a-Si₃N₄ with 4.3 NH₂/nm² and 4.3 NH/nm², reaction Mo(CO)6 → MoC6O6(NH2)* (in which the surface's Si-N bond parts, with what it took from the surface in brackets) at a full inhibitor layer of CF3COOH (bound by CF3COOH + NH2* → C2O2F3* + NH3; 3.4 per nm²), less one molecule per cell,, 1.16 nm² periodic slab, gas held at 10 Pa / transition-state theory on HSE06-D3(BJ)//r2SCAN+rVV10 (remark: not checked against measurements; its edge-sharing tetrahedra may be unusually reactive; one patch of a glass that a learned potential made; the slab has a lower form; with estimated vibrations) / log10 of the net rate per site in s⁻¹, ignoring competing reactions (150 °C): -20.5 / log10 of the net rate per site in s⁻¹, ignoring competing reactions (250 °C): -16.7 / log10 of the net rate per site in s⁻¹, ignoring competing reactions (350 °C): -14.0
OH-terminated amorphous SiO₂ (4.1 OH nm⁻²), reaction O-H* + Ru(acac)2(CO)2 → O-Ru(acac)(CO)2* + Hacac (Ru(acac)2(CO)2 = bis(acetylacetonato)dicarbonylruthenium) at a full inhibitor layer of acetic acid (bound by AcOH + OH* → C2H3O2* + H2O; 3.4 per nm²), 1.45 nm² periodic slab, gas held at 10 Pa / transition-state theory on r2SCAN+rVV10 (remark: not checked against measurements; crowded by its periodic images; from a constrained structure, not a true saddle; one patch of a glass that a learned potential made; other bonds change too; the slab has a lower form; with estimated vibrations) / log10 of the net rate per site in s⁻¹, ignoring competing reactions (150 °C): -18.8 / log10 of the net rate per site in s⁻¹, ignoring competing reactions (250 °C): -16.0 / log10 of the net rate per site in s⁻¹, ignoring competing reactions (350 °C): -14.1
OH-terminated amorphous Al₂O₃ (7.2 OH nm⁻²), reaction O-H* + MoO2Cl2 → O-MoO2Cl* + HCl at a full inhibitor layer of (diethylamino)trimethylsilane (bound by SiMe3(NEt2) + H* → SiC3H9* + C4H11N; 2.7 per nm²), 1.11 nm² periodic slab, gas held at 10 Pa / transition-state theory on rev-vdW-DF2//r2SCAN+rVV10 (remark: not checked against measurements; one patch of a glass that a learned potential made; the slab has a lower form; with estimated vibrations) / log10 of the net rate per site in s⁻¹, ignoring competing reactions (250 °C): -4.2 / log10 of the net rate per site in s⁻¹, ignoring competing reactions (400 °C): -3.6 / log10 of the net rate per site in s⁻¹, ignoring competing reactions (550 °C): -3.1
bare tungsten(110), reaction HfCl4 → HfCl3* + Cl* at a full inhibitor layer of acetylacetone (enol) (bound by Hacac → C5H7O2* + ½ H2; 2.7 per nm²), less one molecule per cell,, 1.48 nm² periodic slab, gas held at 10 Pa / transition-state theory on rev-vdW-DF2//r2SCAN+rVV10 (remark: not checked against measurements; the product can fall back, so it assumes a further step that takes 1 s; with estimated vibrations) / log10 of the net rate per site in s⁻¹, ignoring competing reactions (150 °C): -0.5 / log10 of the net rate per site in s⁻¹, ignoring competing reactions (250 °C): -0.3 / log10 of the net rate per site in s⁻¹, ignoring competing reactions (350 °C): -0.2
bare ruthenium(0001), reaction Ru(EtCp)(dmpd) → C14H19Ru* + H* (by C-H scission; Ru(EtCp)(dmpd) = (2,4-dimethylpentadienyl)(ethylcyclopentadienyl)ruthenium) at a full inhibitor layer of acetic acid (bound by AcOH → C2H3O2* + ½ H2; 7.6 per nm²), 1.57 nm² periodic slab, gas held at 10 Pa / transition-state theory on rev-vdW-DF2//r2SCAN+rVV10 (remark: not checked against measurements; from a constrained structure, not a true saddle; the final products' energy is unknown; the inhibitors move aside, over an unknown barrier; with estimated vibrations) / log10 of the net rate per site in s⁻¹, ignoring competing reactions (150 °C): -41.0 / log10 of the net rate per site in s⁻¹, ignoring competing reactions (250 °C): -33.4 / log10 of the net rate per site in s⁻¹, ignoring competing reactions (350 °C): -28.2
bare copper(111), reaction PhPO3H2 → C6H6O3P* + H* (by O-H scission; PhPO3H2 = phenylphosphonic acid), 0.88 nm² periodic slab, gas held at 10 Pa / transition-state theory on optB88-vdW//r2SCAN+rVV10 (remark: r2SCAN+rVV10 missed its lab check on sticking probabilities; assumes that the H is carried off) / log10 of the net rate per site in s⁻¹, ignoring competing reactions (150 °C): 4.3 / log10 of the net rate per site in s⁻¹, ignoring competing reactions (250 °C): 4.3 / log10 of the net rate per site in s⁻¹, ignoring competing reactions (350 °C): 4.2 / log10 of the net rate per site in s⁻¹, ignoring competing reactions (450 °C): 4.0
OH-terminated amorphous HfO₂ (6.7 OH nm⁻²), reaction O-H* + Hf(NEtMe)4 → O-Hf(NEtMe)3* + HNEtMe (Hf(NEtMe)4 = tetrakis(ethylmethylamido)hafnium) at a full inhibitor layer of trimethoxy(propyl)silane (bound by Si(nPr)(OMe)3 + H* → SiC5H13O2* + CH4O; 2.5 per nm²), less one molecule per cell,, 1.19 nm² periodic slab, gas held at 10 Pa / transition-state theory on HSE06-D3(BJ)//r2SCAN+rVV10 (remark: not checked against measurements; crowded by its periodic images; one patch of a glass that a learned potential made; with estimated vibrations) / log10 of the net rate per site in s⁻¹, ignoring competing reactions (150 °C): -11.0 / log10 of the net rate per site in s⁻¹, ignoring competing reactions (250 °C): -10.2 / log10 of the net rate per site in s⁻¹, ignoring competing reactions (350 °C): -9.6
bare Mo(110), reaction MoOCl4 → MoOCl3* + Cl* at a full inhibitor layer of 3-hexyne (bound by hexyne → C6H9* + ½ H2; 3.3 per nm²), less one molecule per cell,, 1.54 nm² cell, gas at 10 Pa / transition-state theory on rev-vdW-DF2//r2SCAN+rVV10 (remark: not checked against measurements; an upper limit; other bonds change too; with estimated vibrations) / log10 of the net rate per site in s⁻¹, ignoring competing reactions (250 °C): 4.2 / log10 of the net rate per site in s⁻¹, ignoring competing reactions (400 °C): 4.1 / log10 of the net rate per site in s⁻¹, ignoring competing reactions (550 °C): 4.1